| crystal | space group | case | functional | remark | result |
|---|---|---|---|---|---|
| antiparallel bilayer of H-WTe2 on GaS sliding from AbbA BaB to AbbA CbC stacking | - | sites lettered from the bottom, anions in capitals, strained to a common lattice | r2SCAN+rVV10 | not checked against measurements | in-plane lattice parameter a 3.559 angstrom; in-plane strain εxx = εyy of the GaS layer -0.49 %; biaxial strain of the H-WTe2 layer 0.51 %; change in the electrostatic potential step (top vacuum minus bottom vacuum) -13.3 mV; switchable out-of-plane polarization P_2D (half the absolute change in dipole per area) 0.059 pC/m; interlayer binding energy (in AbbA BaB stacking) 18.14 meV/Å² |
| CoSi2 | Fm-3m | K migration by the vacancy mechanism, on Si's site, paired with a vacancy of Si | r²SCAN | not checked against measurements; an upper bound; activation energies built on it missed their lab check | activation energy for migration in three dimensions 3.58 eV |
| Sb-site-doped GaSb (F-43m) with 5.5×10²⁰ Si atoms per cm³ (3.12% of that sublattice) | - | periodic array of neutral dopants, at the undoped r2SCAN+rVV10 lattice | r²SCAN | not checked against measurements | theoretical band gap change due to dopant-induced lattice strain alone 0.069 eV |
| 3C-SiC | - | Ta at an interstitial site (Taᵢ), in the lowest form on its migration path | GGA-PBEsol | not checked against measurements | minimum principal component of the elastic dipole tensor, charge state +4, Fermi level at the valence band maximum (positive for expansion) 23.3 eV; middle principal elastic dipole moment at charge +4, Fermi level at VBM (sign convention: positive expands the crystal) 23.9 eV; maximum principal elastic dipole, charge +4, EF − E_VBM = 0 (positive for expansion) 24.7 eV |
| H substituted for one Si atom in the top plane of the Si-terminated C49-TiSi₂(021) surface | - | axes a < c < b, H sits at the side of the vacancy, whose formation is included | BEEF-vdW on rescaled rev-vdW-DF2 geometries | the same calculation in rev-vdW-DF2 missed its lab check on pure metals; the real surface would probably be partly covered by its own adatoms | substitutional formation energy of H on the Si site relative to ½ H₂(g) and bulk Si 0.09 eV; solute segregation energy (zero at the corresponding site 5.4 Å deep, negative where this site is more stable) -1.56 eV |
| rutile SnO₂ | P4₂/mnm | complex of Sn-site Zn and Sn-site Zn (Zn(Sn)–Zn(Sn)), charge -3, spin 1/2, about Cs symmetry | r2SCAN on HSE06 geometries | - | spin population summed over all O atoms 1.01 electrons; spin population summed over all Sn atoms -0.01 electrons; spin population summed over all Zn atoms 0.00 electrons |
| *Mo(CH₂CHCHCH₂)₃ → *Mo(CH₂CHCHCH₂)₂(CH₂CHCCH₂) + *H over Mo(110) | - | - | r2SCAN+rVV10//rev-vdW-DF2 | this method puts whole depositions too far uphill | ΔE_rxn (species adsorbed separately) -0.23 eV |
| isolated neutral Kr–Rh diatomic system | - | lowest electronic state found, head-on collision, by centre-of-mass energy | scalar-relativistic CCSD(T) | not checked against measurements; a point of its curve is missing | r_min at 1 eV 2.075 angstrom |